Computed values

r2SCAN+rVV10 predicts that TiSSe (P-6m2, #187) (remark: doubtful) has a density of states within about 0.2 eV of the Fermi level of 0.242 states/eV per atom.
RPBE gives LaMnFeGe2 (I-4m2, #119) (remark: doubtful) a density of states within about 0.2 eV of the Fermi level of 0.514 states/eV per atom, a spin polarisation near the Fermi level of 27.99 % and a largest spin moment on one atom of 2.987 μB.
SCAN gives RhCuAl (Fmmm, #69) (remark: doubtful) a density of states within about 0.2 eV of the Fermi level of 0.540 states/eV per atom.
r2SCAN+D3(BJ) gives BaLaSi4 (P2/m, #10) a density of states within about 0.2 eV of the Fermi level of 0.448 states/eV per atom.
PBEsol gives NiAs-type NiBi (+1.6% biaxial strain in the (11-20) plane, other dimensions held) a density of states within about 0.2 eV of the Fermi level of 0.655 states/eV per atom, an energy relative to the unstrained cell of 6.625 meV/atom and a mean in-plane stress, positive in tension of 3.439 GPa.
r²SCAN gives Si2GeSn (P3m1, #156) (-4.5% biaxial strain in the (0001) plane, other dimensions held) a density of states within about 0.2 eV of the Fermi level of 0.229 states/eV per atom, an energy relative to the unstrained cell of 50.48 meV/atom and a mean in-plane stress, positive in tension of -8.439 GPa.
PBE predicts that W2Mo3 (C2/m, #12) (-1.5% uniaxial strain along [100]) has a density of states within about 0.2 eV of the Fermi level of 0.543 states/eV per atom.
LDA gives CrTaNbC3 (P3m1, #156) a density of states within about 0.2 eV of the Fermi level of 0.590 states/eV per atom, a spin polarisation near the Fermi level of 38.55 % and a largest spin moment on one atom of 1.270 μB.
LDA gives NiSi2 (Fm-3m, #225) (+2% uniaxial strain along [111]) a density of states within about 0.2 eV of the Fermi level of 0.291 states/eV per atom, a mean Fermi velocity of 6.582 10⁵ m/s, an energy relative to the unstrained cell of 3.611 meV/atom and a uniaxial stress, positive in tension of 4.274 GPa.
LDA predicts that HfTi2VN4 (P2/m, #10) has a density of states within about 0.2 eV of the Fermi level of 0.529 states/eV per atom and a largest spin moment on one atom of 0.000 μB.
r2SCAN+rVV10 predicts that WSnS3Se (P3m1, #156) (-2% biaxial strain in the (0001) plane) has a density of states within about 0.2 eV of the Fermi level of 0.282 states/eV per atom.
rev-vdW-DF2 gives SnHgS2 (P4mm, #99) (remark: doubtful) a density of states within about 0.2 eV of the Fermi level of 0.207 states/eV per atom.
LDA (VWN) gives Ag2AuSn (Pmm2) a density of states within about 0.2 eV of the Fermi level of 0.279 states/eV per atom.
PBE gives SnGe3 (P-4m2, #115) (-1% biaxial strain in the (110) plane) a density of states within about 0.2 eV of the Fermi level of 0.059 states/eV per atom, an energy relative to the unstrained cell of 1.529 meV/atom and a mean in-plane stress, positive in tension of -0.932 GPa.
WC gives a sheet of MoReSe4 (+0.75% uniaxial strain along a shortest lattice vector) a density of states within about 0.2 eV of the Fermi level of 0.499 states/eV per atom.
LDA predicts that MnB2 (P6/mmm, #191) (+2.25% shear strain between [11-20] and [0001]) (remark: not the ground state) has a density of states within about 0.2 eV of the Fermi level of 0.339 states/eV per atom, a mean Fermi velocity of 4.625 10⁵ m/s, a spin polarisation near the Fermi level of -0.61 % and a largest spin moment on one atom of 1.682 μB. Experiment gives unstrained MnB2 (P6/mmm) an ordered moment of 2.6 μB (for Mn, 77 K).
PBEsol gives K6SiTe (Pmmm) a density of states within about 0.2 eV of the Fermi level of 0.504 states/eV per atom.
PW91 predicts that V4NbC5 (I4/mmm) has a density of states within about 0.2 eV of the Fermi level of 0.566 states/eV per atom.
PBE gives Co2NiSi6 (P-3m1, #164) (-2.4% uniaxial strain along [0001]) a density of states within about 0.2 eV of the Fermi level of 0.239 states/eV per atom, an energy relative to the unstrained cell of 6.381 meV/atom and a uniaxial stress, positive in tension of -6.297 GPa.
PBEsol predicts that HfZrNbN3 (Imm2, #44) has a density of states within about 0.2 eV of the Fermi level of 0.317 states/eV per atom.
PBE gives GeSi4C4Sn (P3m1, #156) (remark: doubtful) a density of states within about 0.2 eV of the Fermi level of 0.183 states/eV per atom.
PBE gives LaSn2Pb (P4/mmm, #123) a density of states within about 0.2 eV of the Fermi level of 0.651 states/eV per atom.
PBEsol gives Ni3Cu3Al2 (P-4m2, #115) (-0.5% biaxial strain in the (110) plane) a density of states within about 0.2 eV of the Fermi level of 0.334 states/eV per atom, an energy relative to the unstrained cell of 0.562 meV/atom and a mean in-plane stress, positive in tension of -1.625 GPa.
r²SCAN gives Cr3Si (Pm-3n) a density of states within about 0.2 eV of the Fermi level of 0.650 states/eV per atom.